DFT results

When one Zr atom on free-standing monolayer 1H-MoS2 with Re in place of one Mo is calculated with r2SCAN+rVV10 (remark: not checked against measurements), the through-sheet diffusion barrier from where the atom lands is 2.01 eV.
We ran RPBE-D3(0) on r2SCAN+rVV10 geometries on one H atom on free-standing monolayer h-BN with a six-atom hole (one ring) whose 6 rim atoms each carry one H (remark: r2SCAN+rVV10 missed the one such barrier measured; a lower path may be missing; changing places with one of the sheet's atoms may be far easier; changing places with one of the sheet's atoms is probably far easier; partly strain, at r2SCAN+rVV10's lattice constant) and found that its permeation barrier across the sheet relative to the landing site is 0.67 eV, its energy at the translocation transition state referenced to the gas-phase atom is 0.13 eV, its saddle-point energy for passage through the sheet, referenced to ½ H$_2$ is 2.41 eV and its transition-state energy for passing through, relative to an adatom on the pristine sheet is 0.18 eV.
When one Si atom on free-standing graphene with a single C vacancy whose 3 rim atoms are replaced by N is calculated with HSE06-D3(BJ) on r2SCAN+rVV10 geometries (remark: r2SCAN+rVV10 missed the one such barrier measured; only between two bound sites, not for getting free; leaving the opening costs more; partly strain, at r2SCAN+rVV10's lattice constant), the permeation barrier across the sheet relative to the landing site is 3.14 eV.
We ran RPBE on r2SCAN+rVV10 geometries on one Cr atom on free-standing pristine monolayer 1H-WSe2, at 6% biaxial tension (remark: not checked against measurements; the top is a crossing of two electronic states; a trap on the path costs more to leave) and found that its through-sheet diffusion barrier from where the atom lands is 0.62 eV.
When one Br atom on free-standing graphene with a Stone-Wales defect is calculated with HSE06-D3(BJ) on r2SCAN+rVV10 geometries (remark: r2SCAN+rVV10 missed the one such barrier measured; bonds of the sheet break open; the atom probably desorbs more easily than it passes; partly strain, at r2SCAN+rVV10's lattice constant), the permeation barrier across the sheet relative to the landing site is 7.50 eV.
When Re single atom + V_S(top) in free-standing 1T-TiS$_2$ monolayer is calculated with rev-vdW-DF2 on r2SCAN+rVV10 geometries (remark: not checked against measurements; a trap on the path costs more to leave), the top-to-bottom penetration barrier (E$_b$) from the as-landed adsorbed state is 0.49 eV and the E$_b$(bottom→top) through the sheet, referenced to the landing site is 1.07 eV.
When one H atom on free-standing graphene with a six-atom hole (one ring) whose 6 rim atoms each carry one H is calculated with RPBE-D3(0) on r2SCAN+rVV10 geometries (remark: r2SCAN+rVV10 missed the one such barrier measured; changing places with one of the sheet's atoms may be far easier; changing places with one of the sheet's atoms is probably far easier; partly strain, at r2SCAN+rVV10's lattice constant), the permeation barrier across the sheet relative to the landing site is 2.11 eV, the energy at the translocation transition state referenced to the gas-phase atom is 0.19 eV, the saddle-point energy for passage through the sheet, referenced to ½ H$_2$ is 2.47 eV and the transition-state energy for passing through, relative to an adatom on the pristine sheet is 1.02 eV.
We ran r2SCAN+rVV10 on a single carbon atom on a pristine suspended graphene membrane (remark: r2SCAN+rVV10 missed the one such barrier measured; bonds of the sheet break open; the atom probably desorbs more easily than it passes; changing places with one of the sheet's atoms may be far easier; changing places with one of the sheet's atoms is probably far easier) and found that its permeation barrier across the sheet relative to the landing site is 2.76 eV.
We ran HSE06+rVV10 on r2SCAN+rVV10 geometries on a lone Ta atom on unsupported monolayer 1H-MoS$_2$ with one S vacancy on the upper face, under 2% in-plane biaxial tension (remark: not checked against measurements; from below, a trap on the path costs more to leave; leaving the opening costs more) and found that its top-to-bottom penetration barrier (E$_b$) from the as-landed adsorbed state is 2.37 eV and its E$_b$(bottom→top) through the sheet, referenced to the landing site is 1.13 eV.
We ran RPBE on r2SCAN+rVV10 geometries on Cr single atom + V_S(top) in free-standing 1T-ZrS$_2$ monolayer (remark: not checked against measurements) and found that its top-to-bottom penetration barrier (E$_b$) from the as-landed adsorbed state is 1.95 eV, its E$_b$(bottom→top) through the sheet, referenced to the landing site is 1.80 eV and its energy barrier for passing through the monolayer from its lowest-energy site is 1.93 eV.
When one N atom on free-standing single-layer 1H-MoS$_2$ with an opposite-face S divacancy of minimal separation is calculated with RPBE-D3(0) on r2SCAN+rVV10 geometries (remark: r2SCAN+rVV10 missed the one such barrier measured; bonds of the sheet break open; only between two bound sites, not for getting free; leaving the opening costs more; partly strain, at r2SCAN+rVV10's lattice constant), the permeation barrier across the sheet relative to the landing site is 0.31 eV.
We ran HSE06+rVV10 on r2SCAN+rVV10 geometries on one Mn atom on free-standing monolayer InSe with one Se vacancy in the upper face (remark: not checked against measurements; a trap on the path costs more to leave; from below, a trap on the path costs more to leave; assumes that the spin changes freely; leaving the opening costs more) and found that its top-to-bottom penetration barrier (E$_b$) from the as-landed adsorbed state is 0.48 eV and its E$_b$(bottom→top) through the sheet, referenced to the landing site is 0.11 eV.
When a lone W atom on unsupported monolayer 1H-MoS$_2$ with one S vacancy on the upper face, under 6% in-plane biaxial tension is calculated with HSE06+rVV10 on r2SCAN+rVV10 geometries (remark: not checked against measurements; assumes that the spin changes freely), the top-to-bottom penetration barrier (E$_b$) from the as-landed adsorbed state is 0.80 eV and the E$_b$(bottom→top) through the sheet, referenced to the landing site is 0.80 eV.
When Cd/h-BN free-standing monolayer with a pentagon-heptagon grain boundary, tilt angle 21.8°, homoelemental N-N bonds (one Cd atom) is calculated with RPBE on r2SCAN+rVV10 geometries (remark: not checked against measurements), the top-to-bottom penetration barrier (E$_b$) from the as-landed adsorbed state is 5.32 eV and the E$_b$(bottom→top) through the sheet, referenced to the landing site is 5.31 eV.
We ran RPBE on r2SCAN+rVV10 geometries on single Ta atom on suspended pristine single-layer h-BN, 6% biaxial tension applied (remark: not checked against measurements; assumes that the spin changes freely) and found that its through-sheet diffusion barrier from where the atom lands is 2.35 eV.
When one S atom on free-standing pristine graphene is calculated with RPBE-D3(0) on r2SCAN+rVV10 geometries (remark: r2SCAN+rVV10 missed the one such barrier measured; bonds of the sheet break open; the atom probably desorbs more easily than it passes; partly strain, at r2SCAN+rVV10's lattice constant), the permeation barrier across the sheet relative to the landing site is 8.90 eV.